Calculated properties

r²SCAN+rVV10 run on a-SiN:H ([H] = 20 at.%, cell composition Si44N62H26), one CO2 molecule, site of lowest insertion energy in one supercell, nearest atom of the unperturbed glass 2.61 Å from its center, tightest contact O–H 2.14 Å, thermal motion neglected (remark: the glass is a bond-switching model; for the intact gas, which may also react with the glass) finished: guest harm. vib. freq. (7th highest, glass fixed) = 60 cm-1, guest harm. vib. freq. (8th highest, glass fixed) = 60 cm-1, guest harm. vib. freq. (9th highest, glass fixed) = 50 cm-1
r²SCAN+rVV10 run on α-cristobalite SiO2(101) with 4.9 NH2 per nm², band of the N-H stretch of NH bonded to Hf and Si (one mode per cell) at the reacting site after the step N-H* + Hf(NEtMe)4 → N-Hf(NEtMe)3* + HNEtMe, 1.6 nm² cell (remark: not checked against measurements; one of several forms of this termination; the product may have lower forms) finished: per-cell infrared absorption intensity for light polarized normal to the surface = 1.4 km/mol